Calculated properties

At the HSE06 with spin–orbit coupling level, free carriers (electrons) in Mg2V2O7 (C2/c, monoclinic) shows a Seebeck coefficient at 600 K (doping 1e+18 per cm³) of -780 μV/K, a Seebeck coefficient at 600 K (doping 1e+19 per cm³) of -582 μV/K, a Seebeck coefficient at 600 K (doping 1e+20 per cm³) of -383 μV/K and a Seebeck coefficient at 600 K (doping 1e+21 per cm³) of -184 μV/K.

At the HSE06 with spin–orbit coupling level, p-type carriers in SrSc2O4 (Fd-3m, cubic) shows a Seebeck coefficient at 600 K (doping 1e+18 per cm³) of 799 μV/K, a Seebeck coefficient at 600 K (doping 1e+19 per cm³) of 601 μV/K, a Seebeck coefficient at 600 K (doping 1e+20 per cm³) of 403 μV/K and a Seebeck coefficient at 600 K (doping 1e+21 per cm³) of 208 μV/K.

At the HSE06 with spin–orbit coupling level, free carriers (electrons) in CdIn2GeAs4 (I-42m, tetragonal) shows a Seebeck coefficient at 600 K (doping 1e+18 per cm³) of -184 μV/K and a Seebeck coefficient at 600 K (doping 1e+19 per cm³) of -69 μV/K.

According to r2SCAN with spin–orbit coupling, free carriers (electrons) in YAgP2S6 (P-31c, trigonal) has a Seebeck coefficient at 600 K (doping 1e+18 per cm³) of -723 μV/K, a Seebeck coefficient at 600 K (doping 1e+19 per cm³) of -524 μV/K, a Seebeck coefficient at 600 K (doping 1e+20 per cm³) of -325 μV/K and a Seebeck coefficient at 600 K (doping 1e+21 per cm³) of -126 μV/K.

According to r2SCAN with spin–orbit coupling, free carriers (electrons) in ordered Mg0.75Hg0.25Se (Pmn2_1, orthorhombic) has a Seebeck coefficient at 600 K (doping 1e+18 per cm³) of -389 μV/K, a Seebeck coefficient at 600 K (doping 1e+19 per cm³) of -201 μV/K and a Seebeck coefficient at 600 K (doping 1e+20 per cm³) of -67 μV/K.

According to r2SCAN with spin–orbit coupling, free carriers (electrons) in BaCaAl4O8 (P-31m, trigonal) has a Seebeck coefficient at 600 K (doping 1e+18 per cm³) of -468 μV/K, a Seebeck coefficient at 600 K (doping 1e+19 per cm³) of -273 μV/K and a Seebeck coefficient at 600 K (doping 1e+20 per cm³) of -106 μV/K.

According to r2SCAN with spin–orbit coupling, p-type carriers in CaSn2O3 (Pnma, orthorhombic) has a Seebeck coefficient at 600 K (doping 1e+18 per cm³) of 690 μV/K, a Seebeck coefficient at 600 K (doping 1e+19 per cm³) of 492 μV/K, a Seebeck coefficient at 600 K (doping 1e+20 per cm³) of 296 μV/K and a Seebeck coefficient at 600 K (doping 1e+21 per cm³) of 117 μV/K.

According to HSE06 with spin–orbit coupling, p-type carriers in Sr3Al2Ge2 (Immm, orthorhombic) has a Seebeck coefficient at 600 K (doping 1e+18 per cm³) of -3 μV/K, a Seebeck coefficient at 600 K (doping 1e+19 per cm³) of -3 μV/K, a Seebeck coefficient at 600 K (doping 1e+20 per cm³) of -4 μV/K and a Seebeck coefficient at 600 K (doping 1e+21 per cm³) of -8 μV/K.